Calculated properties

formula, system, method, remark, log10 of the uptake rate on oxidised Ru over that on SiO2 (150 °C), log10 of the uptake rate on oxidised Ru over that on SiO2 (250 °C), log10 of the uptake rate on oxidised Ru over that on SiO2 (350 °C)
"disordered RuO2 layer on Ru(0001), with 3.8 OH per nm² (a model of ruthenium's native oxide) versus amorphous SiO2 with 4.1 OH per nm²", "initial uptake of HfCl4 with no inhibitor, under 10 Pa of precursor", transition-state theory on r2SCAN+rVV10 (no better than guessing on published processes), "this method missed its lab check on sticking probabilities; first steps on ideal surfaces, not a film's selectivity; one patch of a glass that a learned potential made; the slab has a lower form; this approach missed its lab check on selectivity; uptake on oxidised Ru may be too high", 0.0, 0.0, 0.0